We ran rev-vdW-DF2 on the surface reaction CH3C(CH3)N_ads → CH3C(CH2)N_ads + H_ads on single-crystal Mo(110) (remark: not checked against measurements) and found that its reaction energy (each species adsorbed separately) is -0.66 eV.

We ran PBEsol on Cl at the Σ5 (001) twist boundary in face-centred cubic Ir (solute coverage of one atom per 0.74 nm²) (remark: only its sign in r2SCAN was checked against measurements) and found that its Rice-Wang change in the work of separation per solute atom (negative if embrittling) (solute at its most stable site on either fracture surface) is -4.43 eV.

We ran r²SCAN + Boltzmann transport with a constant mean free path on 6H-CaAlSi (cell and coordinates from the r²SCAN meta-GGA) (remark: not checked against measurements) and found that its transverse orbital magnetoresistance Δρ/ρ (averaged over three axes, with field times mean free path at 100 T nm) is 1.6 %, its transverse orbital magnetoresistance Δρ/ρ (averaged over three axes, with field times mean free path at 1000 T nm) is 58 %, its longitudinal orbital magnetoresistance Δρ/ρ (averaged over three axes, with field times mean free path at 100 T nm) is 0.36 % and its longitudinal orbital magnetoresistance Δρ/ρ (averaged over three axes, with field times mean free path at 1000 T nm) is 8.3 %.

We ran r²SCAN ΔSCF on r²SCAN+rVV10 geometries on an O atom (bonded to C, and to Ga of the surface) of intact adsorbed acetic acid on non-crystalline InGaZnO4 carrying 6.9 OH per nm² of surface (θ = 0.86 nm⁻²) (remark: its lab check passed, but had no case like this; one small patch, and a learned potential made the glass; the surface is metastable, as it has a lower form) and found that its core-level O 1s binding energy (from the vacuum level of the adsorbate-free surface, calibrated to one measured line) is 537.21 eV, its core-level O 1s binding-energy shift (relative to the substrate's own line) is 2.66 eV, its initial-state part of the O 1s shift (relative to the substrate's own line) is 1.18 eV and its final-state (screening) part of the O 1s shift (relative to the substrate's own line) is 1.48 eV.

When the reaction MoO2Cl2 → MoO2Cl* + Cl* at a full inhibitor layer of ethanol (bound by EtOH → C2H5O* + ½ H2; 5.7 per nm²) on clean Ru(0001) (simulation cell cross-section 1.57 nm²) is calculated with rev-vdW-DF2//r²SCAN+rVV10 (remark: not checked against measurements; the inhibitors move aside, over an unknown barrier), the reaction energy (from the separated reactants to the adsorbed products) is -1.60 eV.

We ran RPBE + Boltzmann transport on CaPt5 in P6/mmm, no. 191 (remark: the same calculation in r2SCAN missed its lab check) and found that its phonon-limited resistivity at 295 K (along a) is 22.2 μΩ cm, its phonon-limited resistivity at 295 K (along c) is 14.7 μΩ cm and its phonon-limited resistivity at 295 K (averaged over directions) is 19.0 μΩ cm.

We ran r²SCAN + Boltzmann transport with electron-phonon scattering on L12 Pt3Ag in Pm-3m (remark: this method missed its lab check on Hall coefficients for a constant mean free path) and found that its ordinary weak-field Hall coefficient at 295 K (negative if electron-like) is -1.89 ×10⁻¹⁰ m³/C and its phonon-limited Hall mobility at 295 K is 21 cm²/(V s).

We ran r²SCAN ΔSCF on r²SCAN+rVV10 geometries on a surface W atom (bonded to H and 10 W; level with the adsorbate-free surface's top heavy atom; one of 4 alike) beside the adsorbed product of the step H2 → H* + H* (H2 dissociates at a bond to H) on clean W(110) (θ = 0.88 nm⁻²) (remark: its lab check passed, but had no case like this; the product may have lower forms) and found that its core-level W 4f7/2 binding energy (from the Fermi level, calibrated to one measured line) is 31.23 eV, its core-level W 4f7/2 binding-energy shift (relative to the substrate's own line) is -0.16 eV, its initial-state part of the W 4f7/2 shift (relative to the substrate's own line) is 0.02 eV and its final-state (screening) part of the W 4f7/2 shift (relative to the substrate's own line) is -0.18 eV.

We ran HSE06 on oxygen vacancy (V_O) close to the interface between amorphous HfO2 and amorphous InGa3Zn2O8 (d = 0.7 Å from interface 1 into a-InGa3Zn2O8, first shell 1 Ga / 1 Hf / 1 Zn, EF = EV (a-InGa3Zn2O8), μ ref. O2 molecule) (remark: one site in one model; includes a wider rearrangement of the stack; not converged with the cell's size; not checked against measurements) and found that its formation energy (charge +1) is 0.90 eV.

When the (V_P + H_i) complex in InP (indium(III) phosphide) (in the q = 0 charge state) is calculated with r2SCAN (remark: such values missed their lab check, which had only other elements; one k-point can split like atoms by about 0.3 eV), the initial-state In 3d binding-energy shift from the perfect crystal (one atom 2.2 Å from the defect's centre, the lower in value of 2 sorts there) is 0.39 eV, the initial-state In 3d binding-energy shift from the perfect crystal (one atom 2.2 Å from the defect's centre, the higher in value of 2 sorts there) is 0.46 eV, the initial-state In 3d binding-energy shift from the perfect crystal (mean over 2 atoms 2.7 Å from the defect's centre) is 0.21 eV, the initial-state P 2p binding-energy shift from the perfect crystal (mean over 4 atoms 3.8 Å from the defect's centre) is 0.04 eV, the initial-state P 2p binding-energy shift from the perfect crystal (mean over 2 atoms 3.9 Å from the defect's centre) is 0.11 eV and the initial-state P 2p binding-energy shift from the perfect crystal (mean over 2 atoms 4.0 Å from the defect's centre) is 0.17 eV.

When the gas-phase dissociative ionization e⁻ + GaBr3(C2H4) → GaBr3⁺ + C2H4 + 2 e⁻ is calculated with r²SCAN-D4//ωB97X-D3(BJ) (remark: not checked against measurements), the thermochemical threshold energy at 0 K is 10.61 eV.

When [CrF6]3− in water (spin-3/2 octahedral complex) is calculated with B3LYP-D4/C-PCM with no outer waters, the highest harmonic wavenumber is 470 cm-1.

We ran HSE06 (partly with r²SCAN force constants) + T-matrix and Boltzmann transport on a vacant As lattice site in InAs (indium(III) arsenide) (1×10²⁰ cm⁻³ of defects in the +3 charge state, neglecting phonon-carrier scattering) (remark: the same calculation in r2SCAN missed its lab check on dopants that give free carriers; the defect's scattering is probably a little low; a lower structure may have been missed; this charge state may not be the stable one) and found that its mean phonon-defect scattering rate (0.5 THz) is 0.84 ns⁻¹, its mean phonon-defect scattering rate (1 THz) is 26 ns⁻¹, its mean phonon-defect scattering rate (1.5 THz) is 110 ns⁻¹ and its mean phonon-defect scattering rate (2 THz) is 100 ns⁻¹.

When C on O's site next to Sn on Hf's site in monoclinic HfO2 in P21/c (charge -2, on the O site with 4 Hf at 2.14 to 2.25 Å, atom: Sn with 1 C at 2.05 Å and 5 O at 2.07 to 2.34 Å, part of the defect) is calculated with PBEsol ΔSCF on r²SCAN geometries (remark: such values missed their lab check, which had only other elements), the core-level Sn 3d binding-energy shift (relative to Sn on Hf's site at charge 0) is -1.21 eV.

When As-site-doped GaAs (F-43m) with 8.1×10²⁰ S atoms per cm³ (3.7% of that sublattice) (periodically doped with neutral impurities, r2SCAN cell parameters from before doping, excluding SOC) is calculated with HSE06 on r²SCAN geometries (remark: this method missed its lab check; the Fermi level is uncertain; the sampled k-points may miss some valleys), the Fermi level above the valence band edge is 2.052 eV and the rise of the absorption edge is 0.781 eV.

When a two-atom system of uncharged Mg and Tl in free space (state: lowest found, energy reference: free atoms) is calculated with scalar-relativistic r²SCAN (remark: not checked against measurements), the interaction energy (0.6 Å apart) is 814.4 eV, the interaction energy (0.7 Å apart) is 487.0 eV and the interaction energy (0.8 Å apart) is 306.9 eV.

When wurtzite AlN co-doped with In (8.33% of cation sites) and Y (8.33% of cation sites) (fully relaxed, single Al40In4Y4N48 SQS) is calculated with HSE06 (remark: this method missed its lab check), the calculated band gap (counting any defect levels) is 4.34 eV.

We ran PBEsol ΔSCF on r²SCAN+rVV10 geometries on an F atom (bonded to C) of gaseous fluoromethane (CH3F) (isolated-molecule calculation) and found that its core-level F 1s binding energy (from the vacuum level, calibrated to one measured line) is 692.96 eV and its core-level F 1s binding-energy shift (relative to F bonded to H in gaseous HF) is -1.35 eV.

When the recoil ejection of MoO6S from the surface of monolayer of MoS2, then modified (added O: 5.7 per nm²) (kick along the outward normal to the group MoO6S as a whole, which has 1 Mo-O bond to the surface and whose Mo lies 2.66 Å below the highest atom, 1.40 nm² cell at 0 K) is calculated with PBEsol on r²SCAN geometries (remark: not checked against measurements), the frozen-atom removal energy (to take neutral MoO6S far away with every atom frozen) is 2.83 eV.

When the reaction Ti(CH3CH(CH3)OH)(CH3CH(CH3)O)N* → Ti(CH3CH(CH3)O)N* + CH3CH(CH3)OH* on N/Ti-terminated TiN(100) is calculated with r²SCAN+rVV10//rev-vdW-DF2 (remark: the same calculation in rev-vdW-DF2 missed its lab check; the top lies below the separated reactants or products), the activation barrier from the adsorbed reactant is 0.67 eV.

When orthorhombic antipolar ZrO2 (space group No. 61, Pbca) containing calcium on 3.12% of its cation sites and charge-balancing oxygen vacancies on 1.56% of its O sites (in-plane lattice fixed to the polar phase's (001) plane at +3% biaxial strain, most stable orientation of this phase, one Zr31CaO63 special quasirandom structure) is calculated with HSE06 on r²SCAN+rVV10 geometries (remark: not checked against measurements), the calculated band gap (counting any defect levels) is 5.26 eV.

We ran r2SCAN on O-vacancy defect in a-In-Ga-Zn-O of metal composition In:Ga:Zn = 3:2:1 (atomic) (174-atom supercell, sample 3) (remark: a learned potential made the glass; not checked against measurements; the RPA puts such levels lower in energy) and found that its transition level below conduction band (+2/0, between each charge's most stable site) is -0.58 eV.

We ran r2SCAN on wurtzite GaN in which Ca replaces 12.5% of the cations and 4.17% of the N sites are left vacant for charge compensation (fully relaxed, single Ga42Ca6N46 SQS) (remark: not checked against measurements; the gap is narrow, which makes responses unsure) and found that its electromechanical coupling kt² is 5.5 %.

We ran CCSD(T)//ωB97X-D3(BJ) on the H-loss channel forming YH(OH)⁻ in DEA to gaseous YH2(OH) (remark: not checked against measurements) and found that its thermochemical threshold energy at 0 K is 2.05 eV.

When LaRh in Cmcm, no. 63 (after r2SCAN structural relaxation, unit cell with a < c < b) is calculated with r2SCAN, the ballistic conductance per area (across the (001) plane) is 0.303 ×10¹⁵ S/m², the ballistic conductance per area (across the (100) plane) is 0.260 ×10¹⁵ S/m², the ballistic conductance per area (across the (010) plane) is 0.193 ×10¹⁵ S/m², the ballistic conductance per area (across the (110) plane) is 0.256 ×10¹⁵ S/m², the ballistic conductance per area (across the (101) plane) is 0.281 ×10¹⁵ S/m² and the ballistic conductance per area (across the (011) plane) is 0.300 ×10¹⁵ S/m².

When one Ne atom in SiO2 (amorphous) (single-cell bottleneck in a ring containing 9 silicon and 9 oxygen atoms, center-to-nearest-atom distance 2.22 Å in the pristine glass, closest approach 2.41 Å between Ne and O, evaluated at the transition state) is calculated with r²SCAN+rVV10 (remark: a learned potential made the glass), the harmonic wavenumber of the guest with the glass held still (highest mode) is 280 cm-1 and the harmonic wavenumber of the guest with the glass held still (2nd highest mode) is 130 cm-1.

We ran harmonic transition-state theory on rev-vdW-DF2 on the reaction RhF6* + SiH3* → RhF5* + SiH3F* on Si-terminated MnP-type RhSi(011) (axes b < a < c) (remark: this method missed its lab check on barriers; only an estimate, as no saddle converged) and found that its log10 of the forward rate constant in s⁻¹ (200 °C, per site at unit coverages) is 5.3, its log10 of the forward rate constant in s⁻¹ (300 °C, per site at unit coverages) is 6.6, its log10 of the forward rate constant in s⁻¹ (400 °C, per site at unit coverages) is 7.5 and its log10 of the backward rate constant in s⁻¹ (300 °C, per site at unit coverages) is -8.8.

We ran dielectric-dependent range-separated hybrid r²SCAN on free-standing monolayer MoSi2N4 and found that its calculated band gap is 2.85 eV.

We ran HSE06 on a Mn_Si center in 4H-carborundum (4H polytype, charge 0, spin 3/2, on the hexagonal site of Si, about C3v symmetry, nucleus: Mn with 4 C at 1.96 to 2.00 Å, part of the defect and with the most spin) (remark: transition-metal guests' couplings missed their lab check; may be spin-contaminated; the orbital term is left out, and may be large) and found that its principal ⁵⁵Mn hyperfine value (smallest in size) is -7.99 MHz, its principal ⁵⁵Mn hyperfine value (middle in size) is -100 MHz, its principal ⁵⁵Mn hyperfine value (largest in size) is -100 MHz and its core-polarization part of the isotropic ⁵⁵Mn hyperfine coupling is -276 MHz.

When the reaction Ge(SiH3)(OH)2-SiH3 + HF + HCl (aq, Ge-Si cleavage, SiGe cluster model) (3 additional explicit water molecules, 1 M preassociated etchant, associative pathway) is calculated with PBE0-D3(BJ)/SMD//B3LYP-D4 (remark: this method missed its lab check; ωB97M-V's barriers for Ge and SiGe are far above those from measured etch rates), the Gibbs energy barrier at 25 °C (largest rise from the reactants or any minimum reached first) is 150.2 kJ/mol and the log10 of the Eyring rate per bond in s⁻¹ (25 °C, 1 mol/L of preassociated etchant) is -13.5.

When a freestanding nanowire (growth direction [100], diameter 1.48 nm) of Pt (platinum) in Fm-3m, no. 225 (45 atoms per unit cell) is calculated with r²SCAN on rescaled PBEsol geometries (remark: not checked against measurements), the excess energy over the bulk crystal (0 K) is 0.573 eV/atom and the excess energy per nominal surface area (0 K) is 2.23 J/m².

We ran r²SCAN+rVV10 on wurtzite Al0.83Sc0.17N alloyed with In at 4.17% of the cation sites (cell relaxed to zero stress, single Al38Sc8In2N48 SQS, all units switched together via the layered hexagonal phase) (remark: this method missed its lab check; real films switch at far lower fields) and found that its intrinsic coercive field from the path's steepest slope (forward) is 23.4 MV/cm and its intrinsic coercive field from the path's steepest slope (backward) is 23.4 MV/cm.